Computed values

r2SCAN+rVV10 run on O3 on unpassivated NiSi(010) in Pnma notation (short axis = b), molecular adsorption, coverage 0.89 nm⁻² (remark: not checked against measurements; the thin slab distorts; the surface is metastable, as it has a lower form; at best metastable, as a reacted form is lower in r2SCAN+rVV10) finished: adsorbate binding energy E_b (more negative = stronger binding) = -5.24 eV
B2GP-PLYP-D3(BJ)//ωB97X-D3(BJ) run on gaseous Al(CF3), name: (trifluoromethyl)aluminium (remark: not checked against measurements) finished: VEA = 0.53 eV, adiabatic electron affinity = 0.61 eV, anion vertical electron detachment energy (VEDE) = 0.66 eV
transition-state theory on r2SCAN+rVV10 with PBEsol's prefactor run on a single Cu adatom on one layer of pseudomorphic Ti on Ta(110) (remark: not checked against measurements; the added element's arrangement is assumed) finished: single-path hopping rate in the most favourable direction at 25 °C = 3.9e+07 s⁻¹, single-path hopping rate in the most favourable direction at 100 °C = 3.3e+08 s⁻¹, single-path hopping rate in the most favourable direction at 250 °C = 3.8e+09 s⁻¹, single-path hopping rate in the most favourable direction at 400 °C = 1.5e+10 s⁻¹
RPBE//rev-vdW-DF2 run on Ru(dmpd)2 adsorbed on Ru(0001) precovered with 3.8 NH per nm², 1.59 nm² cell, dmpd: 2,4-dimethylpentadienyl (remark: the same calculation in rev-vdW-DF2 missed its lab check on clean surfaces) finished: adsorption energy ΔE_ads (exothermic negative) = 1.66 eV, adsorption energy relative to that on the clean surface (positive = destabilized) = 0.75 eV
rev-vdW-DF2//r2SCAN+rVV10 run on HCl-covered hydroxylated α-Al2O3(0001) (bridging OH 15.3 nm⁻², HCl 2.9 nm⁻²), removal of one surface atom as H2O(g), cell area 1.37 nm² (remark: not checked against measurements; an upper bound) finished: lowest-energy removal cost among the sites examined, any ligands taken off the surface = 1.28 eV
LAK on r2SCAN geometries run on amorphous In-Ga-Zn oxide (In:Ga:Zn = 3:1:2), O atom (bonded to 3 In and 1 Zn; 2.82 Å from the defect) at interstitial H (charge +1; as a hydroxyl; nearest metals Zn at 2.3 Å, Ga at 2.4 Å, Zn at 2.7 Å, In at 2.8 Å and Ga at 2.9 Å) (remark: such values missed their lab check; a learned potential made the glass) finished: oxygen-17 quadrupolar coupling C_Q = 1.27 MHz
r2SCAN+rVV10 run on amorphous SiO2 with 4.1 Si-CH3 per nm², band of the symmetric C-H stretch of CH3 bonded to Si (6 modes per cell), 1.5 nm² cell (remark: such values missed their lab check in r2SCAN+rVV10; one small patch, and a learned potential made the glass) finished: ν̃_harm of the band's lowest-wavenumber component = 3019 cm⁻¹, maximum harmonic wavenumber among the band's modes = 3062 cm⁻¹
HSE06 run on near-interfacial V_O in an amorphous HfO2/InGa3Zn2O8 bilayer, both layers amorphous, 0.1 Å into the amorphous HfO2 from interface 2, total charge +2, reaction: H in the O vacancy + H on a nearby anion → the vacancy + H2 (remark: one path at one site in one model; an end point may not be fully relaxed; the end is hardly a minimum; not checked against measurements) finished: E_a,rev = 0.01 eV